Simulation summary

| compound | case | method | transition-state Ru–C bond length for the bond being broken [Å] | imaginary frequency of the transition state (magnitude, rigid slab) [cm-1] | total net Bader charge of the adsorbed species in the TS geometry [e] | ΔZPE‡ (forward) [eV] |
|---|---|---|---|---|---|---|
| the reaction Ru(acac)2(CO)* → Ru(acac)2* + CO* on Ru(10-15) | acac: acetylacetonate | rev-vdW-DF2 | 2.18 | 117 | -1.27 | -0.01 |